compound	space group	case	theory	remark	work function φ [eV]	experiment
ordered Hf$_{0.5}$Zr$_{0.5}$Se$_{2}$	-	neutral missing zirconium atom in a sheet, 24 atoms/cell	r2SCAN	-	6.28	-
IrNa$_{4}$O$_{4}$(001) surface	I4/m	7.0 Å thin film	PBE	-	3.28	-
CuBi	P63/mmc	(10-10) surface, 3.8 Å film	PBEsol	-	3.61	-
LaNiSi	I41md	(110) surface, 5.8 Å film	PBEsol	-	3.31	-
InSb	-	(010) film, approximately 9 Å thick, with P on the outermost Sb sites	LDA	-	4.56	-
TaC	-	(110) film, approximately 10 Å thick, with Zr on the outermost Ta sites	PBE	-	2.91	-
GaNi$_{2}$As(010) surface	Pmc2$_{1}$	17.0 Å thin film	PBEsol	-	4.62	-
GaPtCa(010) surface	Pnma	6.6 Å thin film	PBEsol	-	3.38	-
rocksalt TiN(110) surface	Fm$\bar{3}$m	6.0 Å thin film	PBE	-	3.27	TiN (Fm-3m): work function = 4.7 eV
CuZr2	I4/mmm	(110) surface, 6.8 Å film	LDA	-	4.17	-
tetragonal WSi$_{2}$(100) surface	-	4.8 Å thin film	PBE	-	4.98	WSi2 (I4/mmm): work function = 4.62 eV
AgYSi(10$\bar{1}$0) surface	P$\bar{6}$2m	6.0 Å thin film	PBEsol	-	3.13	-
Cd	-	(111) film, approximately 13 Å thick, with Ge on the outermost Cd sites	rSCAN	-	4.41	-
VSe(10$\bar{1}$0) surface	P6$_{3}$/mmc	6.3 Å thin film	PBE	-	4.45	-
AuAg	P-6m2	(11-20) surface, 4.4 Å film	PBEsol+D3(BJ)	-	4.95	-
Ta$_{2}$ZrC$_{3}$(100) surface	P2$_{1}$/m	16.6 Å thin film	PBEsol	-	3.56	-
Heusler Ni2MnSn	Fm-3m	(110) surface, 8.4 Å film	r2SCAN	-	4.45	-
Sn$_{2}$Hf(0001) surface	P6$_{2}$22	10.3 Å thin film	PBE	-	3.99	-
Al$_{12}$W(001) surface	Im$\bar{3}$	3.8 Å thin film	PBEsol	-	4.22	-
Nb$_{2}$TaN$_{3}$(10$\bar{1}$0) surface	P$\bar{6}$2m	13.4 Å thin film	PBEsol	-	4.06	-
CoRuGeSi(100) surface	P2$_{1}$	13.9 Å thin film	r2SCAN	doubtful	4.36	-
alpha-Cr(111) surface	-	5.7 Å thin film	r2SCAN	doubtful	4.06	Cr (α, bcc, Im-3m): work function = 4.5 eV
GaNbS2Se2	Pm	sheet, 2 layers	r2SCAN	doubtful	5.60	-
V3GeN	Cmcm	(110) surface, 5.7 Å film	PBEsol	-	3.94	-
4H-Ag(0001) surface	P6$_{3}$/mmc	7.0 Å thin film	WC	doubtful: the k-mesh, or the interpolation on it, may be too coarse	4.70	Ag (fcc, Fm-3m): work function = 4.26 eV
InAgNi(11$\bar{2}$0) surface	P3m1	4.4 Å thin film	LDA	-	4.53	-
ZnMn(110) surface	Pm$\bar{3}$m	8.5 Å thin film	LDA	not the ground state	4.47	-
Au(110) surface	Fm$\bar{3}$m	7.2 Å thin film	PBE	-	4.92	work function = 5.2 eV (fcc, single crystal, (110) face)
InPd$_{3}$(111) surface	Pm$\bar{3}$m	9.1 Å thin film	LDA	-	5.11	-
AlSrSi(11$\bar{2}$0) surface	P$\bar{6}$m2	8.5 Å thin film	PBEsol	-	3.81	-
WHfO$_{4}$(010) surface	Cmmm	6.9 Å thin film	PBEsol	-	3.87	-
ordered Hf$_{0.5}$Ti$_{0.5}$Si(010) surface	Pmc2$_{1}$	15.4 Å thin film	PBE	-	3.93	-